First-principles data

We ran r2SCAN meta-GGA on a 2D sheet of NbWSSe₃ [Pmn2₁, #31] (3 layers thick) (remark: doubtful) and found that its work function φ is 5.67 eV.
We ran DFT (PBEsol) on half-Heusler MgPdSb(110) [F-43m, #216] (11.1 Å thick layer) and found that its work function φ is 4.38 eV.
When a 2D sheet of 1T-Ta₂CS₂ (1-layer slab) is calculated with r²SCAN+D3(BJ), the work function φ is 5.50 eV.
When CoNi₂Te₂(010) [Ibam, #72] (20.7 Å thick layer) is calculated with HISS, the work function φ is 4.84 eV.